Calculated properties

Task: estimate the r2SCAN+SOC result for LaYPt2 in Amm2 (under biaxial strain of +1.6% in the (001) plane, other dimensions fixed).
Answer: density of states N(E) averaged over approximately EF ± 0.2 eV 0.655 states/eV per atom, ⟨vF⟩ 4.540 10⁵ m/s, strain energy 7.695 meV atom⁻¹ and direction-averaged in-plane stress σip (positive for tension) 3.143 GPa

Task: estimate the PET-OMAD-S (machine-learned potential) result for BeZn4S5 in I-4m2.
Answer: average volume per atom 18.1 Å^3/atom

Q: What does PBEsol give for MgZn2Te3 in Pmn21?
A: The calculated energy band gap is 1.48 eV.

Task: estimate the PBEsol result for ordered Hg0.75Zn0.25Se0.25Te0.75 in Pmm2.
Answer: incompressibility 46 GPa